DFT results

YGaAlN3 in Cm, +1.5% uniaxial strain along [001] / PET-MAD-S 1.6+D3(BJ) (machine-learned potential) / cell volume per atom 12.8 A^3/atom
SrPd2As2 in I4/mmm, No. 139, at 8 GPa / MACE-MPA-0 (machine-learned potential) / cell volume per atom 18.7 A^3/atom
Ag2Co3 in R-3m, No. 166 / DFT-PBEsol / cell volume per atom 13.0 A^3/atom
Cs4HFBr2 in Cmmm / WC / cell volume per atom 33.9 A^3/atom
TiGeSi in F222, +1.5% uniaxial strain along [001] / PET-OMat-S (machine-learned potential) / cell volume per atom 15.3 A^3/atom
NbSeTe in P-3m1, No. 164 / PBE+D3(BJ) / cell volume per atom 23.4 A^3/atom
ordered Mg0.25Cd0.5Zn0.25S in P3m1, No. 156, -1% [1-100] uniaxial strain / PET-OMat-S (machine-learned potential) / cell volume per atom 23.8 A^3/atom
L10 PdPt / revPBE / cell volume per atom 15.6 A^3/atom
Cu3PBi in Pmm2, No. 25 / PET-MAD-S 1.6 (machine-learned potential) (remark: doubtful: it relaxed to a cell whose proportions differ from the given one's by over 8%) / cell volume per atom 18.1 A^3/atom
SnSi4Ge5 in Cm, +1.5% uniaxial strain along [001] / DFT (LDA) / cell volume per atom 22.0 A^3/atom
HfTa2Nb2N5 in R3m, No. 160 / DFT-PBE / cell volume per atom 11.0 A^3/atom
ErV2CoH6 in Amm2, No. 38 / PET-OMat-S (machine-learned potential) (remark: not the ground state) / cell volume per atom 8.0 A^3/atom